Calculated properties

Zn4S3Se (Imm2) by rev-vdW-DF2 => atomic volume 19 Å3/atom
GaBN2 (P3m1) by DFT (PBEsol) => harmonic mean of the directional hole effective masses 0.710 mₑ, shear modulus (VRH average) 137.6 GPa, polycrystalline Young's modulus (Hill) 347.9 GPa, C11 399.2 GPa, C12 162.8 GPa
NbTi2W3N6 (P3m1), at a pressure of 10 GPa by SCAN => atomic volume 10 Å3/atom
AgLi3H8N4 (I-4), -3% (001) biaxial strain by MACE-MPA-0+D3(BJ) (machine-learned potential) => E_strain 2.768 meV/atom, average in-plane stress (tensile positive) -1.756 GPa
InGa3Se4 (Cm), -0.8% (100) biaxial strain by rev-vdW-DF2 => CBM effective mass 0.09 mₑ
LaSb5O12 (R-3m), +2.4% (0001) biaxial strain by DFT (PBEsol) => lattice strain perpendicular to the (0001) planes -1.514 %
In2GaPAs2 (I-4m2) by DFT (PBE) (remark: doubtful) => shear modulus (VRH average) 29.51 GPa, polycrystalline Young's modulus (Hill) 75.16 GPa, C11 97.51 GPa, C12 26.41 GPa, C13 41.35 GPa, C33 84.98 GPa
HfZrN2 (Pmma) by MACE-MPA-0 (machine-learned potential) => atomic volume 12 Å3/atom
Y2Au2MgSn (P3m1) by r2SCAN meta-GGA => density of states N(E) averaged over approximately EF ± 0.2 eV 0.645 states/eV per atom
ZrSSe (P3m1) by PBE+D3(BJ) => crystallographic density Dx 4.879 g cm⁻³, average nearest-neighbour interatomic distance 2.595 Å, cell length a 3.680 Å, c 5.868 Å, average of the 6 shortest interatomic distances from the Zr site 2.618 Å
Sc5Al2N7 (R-3m), +0.5% (0001) biaxial strain by DFT (PBE) => atomic volume 11 Å3/atom
MgScGe2 (Amm2), +1.6% (001) biaxial strain by DFT (PBEsol) => density of states N(E) averaged over approximately EF ± 0.2 eV 0.474 states/eV per atom, ⟨vF⟩ 4.146 10⁵ m/s, E_strain 5.095 meV/atom, average in-plane stress (tensile positive) 2.722 GPa